According to PBEsol, TiNiGeSi (space group Pmn21) has a mass per unit volume of 6.407 g/cm³, a mean NN distance of 2.409 Å, a lattice parameter along the a axis of 3.838 Å, a cell length b of 5.561 Å, a c-axis length of 5.033 Å and an average Ti-site bond length (12 nearest neighbors) of 2.796 Å.
According to PBEsol, cubic barium lead sulfide (Ba3PbS4) (space group Pm-3m, cubic) has a mass per unit volume of 5.082 g/cm³, a mean NN distance of 3.125 Å, a lattice parameter along the a axis of 6.251 Å and an average Pb-site bond length (6 nearest neighbors) of 3.125 Å.
According to PBE, trigonal Mg4SSe2Te (space group P3m1, trigonal) has a mass per unit volume of 3.120 g/cm³, a mean NN distance of 2.575 Å, a lattice parameter along the a axis of 4.290 Å, a c-axis length of 13.85 Å and an average Mg-site bond length (4 nearest neighbors) of 2.622 Å.
At the PBE level, cubic BaTiO3 (+0.8% equibiaxial strain in (110)) shows a mass per unit volume of 5.910 g/cm³, a mean NN distance of 2.177 Å, a shortest Ba–neighbor distance in the first coordination shell of 2.827 Å, a longest Ba bond length in the first coordination shell of 2.862 Å and a relative change in the (110) interplanar spacing of -0.444 %. Experiment gives unstrained BaTiO3 (cubic, Pm-3m) a density of 6.017 g/cm³ (above 393 K).
According to PBE, MgNb2S6 (space group P42/mnm) has a mass per unit volume of 3.460 g/cm³, a mean NN distance of 2.417 Å, a lattice parameter along the a axis of 6.029 Å, a c-axis length of 10.63 Å and an average S-site bond length (3 nearest neighbors) of 2.493 Å.
At the PBE+D3(BJ) level, orthorhombic B4N3As (space group Imm2, orthorhombic) shows a mass per unit volume of 3.060 g/cm³, a mean NN distance of 1.533 Å, a lattice parameter along the a axis of 2.718 Å, a cell length b of 13.24 Å, a c-axis length of 4.830 Å and an average As-site bond length (3 nearest neighbors) of 1.776 Å.
At the PBE level, tetragonal Ga4PAs3 (space group I-42m, tetragonal) shows a mass per unit volume of 4.830 g/cm³, a mean NN distance of 2.433 Å, a lattice parameter along the a axis of 5.686 Å, a c-axis length of 11.37 Å and an average Ga-site bond length (4 nearest neighbors) of 2.462 Å.
According to PBEsol, monoclinic PbSi3C2Ge2 (space group Cm, monoclinic) has a mass per unit volume of 5.324 g/cm³, a mean NN distance of 2.094 Å, a lattice parameter along the a axis of 10.98 Å, a cell length b of 3.080 Å, a c-axis length of 8.663 Å and a conventional unit cell angle β of 101.1 °.